According to PBEsol, Si: silicon with 2 Al and 1 As added, and 1 Si removed, in charge state +2, structure 9ae0c6 has an energy from the start of -0.82 eV.